Simulation summary

[HSE] La3Si2C2 (I4/mmm): density of states within about 0.2 eV of the Fermi level = 0.564 states/eV per atom
[r²SCAN] Ni8AgCu3Sn4 (P4/mmm), As substituting for Sn (next to 4 Ag, 2 Cu and 8 Ni), 1 in 8: density of states within about 0.4 eV of the Fermi level = 0.546 states/eV per atom
[HSE] nickel trifluoride (NiF₃), thin (112̄0)-oriented layer, about 10 Å thick, with Cl for the outermost F: net magnetic moment = 0.38 μB per atom
[revTPSS] lithium aluminum selenide (LiAlSe₂) (I4̄2d) (remark: doubtful: it includes the strain energy of another functional's geometry): formation energy = -1.13 eV per atom
[r²SCAN] Mo2AlC (R3m), (11-20) surface, 4.5 Å film: work function = 3.93 eV
[PET-MAD-S 1.6 (machine-learned potential)] Cu₂Ca₂PAs(112̄0) surface (P6̄m2), 4.1 Å film: surface energy = 1.10 J/m²
[HSE06+D3(BJ)] SnVHf₂Se₈ (P2/m), isolated sheet, 2 layers (remark: not the ground state): electron affinity = 5.53 eV
[r²SCAN] Ni₁₁YSi (C2/m), neutral Si antisite on the Ni site (next to 12 Ni, 1 Si and 1 Y), 26-atom cell: density of states within about 0.4 eV of the Fermi level = 0.988 states/eV per atom, spin polarisation near the Fermi level = -42.95 %, net spin moment of the cell = 6.266 μB, largest spin moment on one atom = 0.636 μB
[r2SCAN-L] LiPtCa₂ (Cm): density of states within about 0.4 eV of the Fermi level = 0.545 states/eV per atom
[r²SCAN] Zn2STe (R3m), neutral Te vacancy (site 2 of 2), 32-atom cell: mean outward shift of the defect site's first shell of neighbours = -0.322 Å, largest shift of a host atom = 0.592 Å
[r2SCAN0] BaInVF6 (P3m1): calculated widest gap near the Fermi level = 4.192 eV, calculated gap between filled and empty levels = 4.192 eV, largest spin moment on one atom = 1.865 μB
[TM] Ca₂ZnNBi (P4/mmm): volume = 20.3 Å³ per atom
[GGA-PBEsol] ZnAgAuPt(110) surface (P4mm), 6.1 Å film: work function = 4.96 eV
[HSE] SnZnCuAgTe₄ (I4̄), Bi at the Sn position, 1 in 4: calculated gap between filled and empty levels = 0.000 eV
[r²SCAN] GaIn₂AgSc₄(101̄0) surface (R3̄m), 5.6 Å film: work function = 3.69 eV
[r2SCAN+SOC] Sn₂Ta(0001) surface (P6₄22), 9.8 Å film: density of states within about 0.2 eV of the Fermi level = 0.812 states/eV per atom